Calculated properties

formula  case  theory  remark  result
In2O3 (amorphous)  In atom (bonded to 6 O at 2.13 to 2.23 Å) (the lower in coupling of 2 such), sample 6, generated by quenching, no defect introduced  r2SCAN  such values missed their lab check, which had only other elements; a learned potential made the glass  nuclear quadrupole interaction constant C_Q(¹¹⁵In) 145 MHz; quadrupolar asymmetry parameter η_Q 0.75
In-Ga-Zn oxide (amorphous, 10:1:1 metal atomic ratio)  In atom (bonded to 5 O at 2.01 to 2.31 Å), sample 5, generated by quenching, no defect introduced  r2SCAN  such values missed their lab check, which had only other elements; a learned potential made the glass  nuclear quadrupole interaction constant C_Q(¹¹⁵In) -326 MHz; quadrupolar asymmetry parameter η_Q 0.68
indium zinc oxide (amorphous, 2 In per 1 Zn)  In atom (bonded to 5 O and 1 H; to 6 O without the defect; 2.05 Å from the defect) at an O vacancy holding one H (charge -1; as H on metal; the missing O was bonded to 4 In; nearest metals In at 2.0 Å, In at 2.2 Å, In at 2.3 Å, In at 2.6 Å and Zn at 3.5 Å)  LAK on r2SCAN geometries  such values missed their lab check, which had only other elements; a learned potential made the glass; it may ionize in a larger cell; metals trap two of the electrons, and in HSE06 such forms are almost never as stable as charge +1  nuclear quadrupole interaction constant C_Q(¹¹⁵In) -102 MHz
amorphous In-Zn oxide (In:Zn = 5:1)  In atom (bonded to 6 O at 2.17 to 2.28 Å), defect-free, quenched sample 6  r2SCAN  such values missed their lab check, which had only other elements; a learned potential made the glass  nuclear quadrupole interaction constant C_Q(¹¹⁵In) 132 MHz; quadrupolar asymmetry parameter η_Q 0.77
indium gallium oxide (amorphous, 1 In per 2 Ga)  In atom (bonded to 5 O and 1 H; to 7 O without the defect; 2.25 Å from the defect) at interstitial H (charge -1; as H on metal; nearest metals In at 1.7 Å, In at 2.3 Å, Ga at 3.0 Å, In at 3.1 Å and Ga at 3.1 Å)  HSE06 on r2SCAN geometries  such values missed their lab check, which had only other elements; a learned potential made the glass; usually not the lowest form at this charge  nuclear quadrupole interaction constant C_Q(¹¹⁵In) -270 MHz
indium gallium oxide (amorphous, 1 In per 1 Ga)  In atom (bonded to 4 O; to 5 O without the defect; 2.20 Å from the defect) at an O vacancy holding one H (charge +1; as H on metal; the missing O was bonded to 2 In and 1 Ga; nearest metals Ga at 1.7 Å, In at 2.2 Å, In at 2.3 Å, In at 3.6 Å and In at 3.7 Å)  r2SCAN  such values missed their lab check, which had only other elements; a learned potential made the glass  nuclear quadrupole interaction constant C_Q(¹¹⁵In) 271 MHz; quadrupolar asymmetry parameter η_Q 0.17
In-Ga-Zn oxide (amorphous, 2:3:1 metal atomic ratio)  In atom (bonded to 5 O at 2.11 to 2.19 Å), sample 6, generated by quenching, no defect introduced  r2SCAN  such values missed their lab check, which had only other elements; a learned potential made the glass  nuclear quadrupole interaction constant C_Q(¹¹⁵In) 317 MHz; quadrupolar asymmetry parameter η_Q 0.25
In-Ga-Zn oxide (amorphous, 4:1:1 metal atomic ratio)  In atom (bonded to 5 O at 2.02 to 2.22 Å), sample 5, generated by quenching, no defect introduced  r2SCAN  such values missed their lab check, which had only other elements; a learned potential made the glass  nuclear quadrupole interaction constant C_Q(¹¹⁵In) 151 MHz; quadrupolar asymmetry parameter η_Q 0.53
indium zinc oxide (amorphous, 1 In per 2 Zn)  In atom (bonded to 4 O and 1 H; to 5 O without the defect; 2.11 Å from the defect) at interstitial H (charge -1; as H on metal; nearest metals Zn at 1.8 Å, In at 2.0 Å, In at 2.1 Å, Zn at 2.9 Å and Zn at 2.9 Å)  r2SCAN  such values missed their lab check, which had only other elements; a learned potential made the glass; usually not the lowest form at this charge; includes a lasting rearrangement of the glass  nuclear quadrupole interaction constant C_Q(¹¹⁵In) -262 MHz; quadrupolar asymmetry parameter η_Q 0.83
amorphous In-Ga oxide (In:Ga = 2:1)  In atom (bonded to 6 O; 2.73 Å from the defect) at interstitial H (charge +1; as a hydroxyl; nearest metals In at 2.5 Å, In at 2.7 Å, In at 2.7 Å, In at 2.8 Å and In at 2.9 Å)  r2SCAN  such values missed their lab check, which had only other elements; a learned potential made the glass  nuclear quadrupole interaction constant C_Q(¹¹⁵In) -244 MHz; quadrupolar asymmetry parameter η_Q 0.57
indium gallium oxide (amorphous, 3 In per 1 Ga)  In atom (bonded to 6 O at 2.07 to 2.39 Å), sample 8, generated by quenching, no defect introduced  r2SCAN  such values missed their lab check, which had only other elements; a learned potential made the glass  nuclear quadrupole interaction constant C_Q(¹¹⁵In) 280 MHz; quadrupolar asymmetry parameter η_Q 0.49
amorphous In-Zn oxide (In:Zn = 1:5)  In atom (bonded to 5 O at 2.09 to 2.25 Å), defect-free, quenched sample 3  HSE06 on r2SCAN geometries  such values missed their lab check, which had only other elements; a learned potential made the glass; the sign means little, as η is near 1  nuclear quadrupole interaction constant C_Q(¹¹⁵In) 259 MHz